First-principles data

At the HSE06//r2SCAN+rVV10 level, fluorinated monoclinic HfO2(001), with 7.6 bridging F per nm², after adsorbing 5.7 HF per nm² (1.05 nm² cell) (remark: a rebuilt layer, which a real surface needn't reach; the starting surface has a lower form) shows a change in the vacuum level from the unmodified surface, with potentials aligned deep in the slab of -0.11 eV. According to r2SCAN+rVV10, Ge(100) 2×1 with both atoms of every dimer bearing one H, and Br in place of 4.7 H per nm² (1.28 nm² cell) (remark: this method missed its lab check on level shifts) has a change in the vacuum level from the unmodified surface, with potentials aligned deep in the slab of 1.12 eV. At the rev-vdW-DF2//r2SCAN+rVV10 level, the 4H-SiC(0001) surface with every top Si atom bearing one H, once 6.1 HF/nm² have been adsorbed (0.98 nm² cell) (remark: a rebuilt layer, which a real surface needn't reach; on the hexagonally stacked one of this polytype's two terraces; r2SCAN+rVV10 missed its lab check on level shifts) shows a change in the vacuum level from the unmodified surface, with potentials aligned deep in the slab of 0.58 eV. According to r2SCAN+rVV10, HBr-covered Cu₂O(111) (9.7 HBr/nm², initially bare) (1.24 nm² cell) (remark: a rebuilt layer, which a real surface needn't reach) has a change in the vacuum level from the unmodified surface, with potentials aligned deep in the slab of 0.19 eV.